First-principles data

| Compound | System | Functional | Remark | Intrinsic-atomic-orbital (IAO) charge of B (ground state) [e] |
|---|---|---|---|---|
| SiO2 on (001) silicon (model 3) | added B atom (bonded to 3 Si at 1.95 to 2.01 Å; 1.1 Å into the Si from the interface) at a Si dangling bond (backed by three Si, a centre of the Pb family) with B in place of the Si (charge -1; spin moment 1 μB; 1.1 Å into the Si from the interface) in a stack | HSE06 | one small model of the interface | -0.82 |